Computed values

Formula, Case, Theory, Remark, Δμ_spin of the ferromagnetic slab (coated − uncoated) [μB per molecule]
bare (111)-oriented nickel surface, "ordered monolayer of the amine C18H39N (R-NH2 → RNH2*, R = octadecyl), surface density 3.85 molecules per nm², 1 in each cell", r²SCAN+rVV10 on rev-vdW-DF2 geometries, not checked against measurements; uncertain by about 0.2 μB, -0.3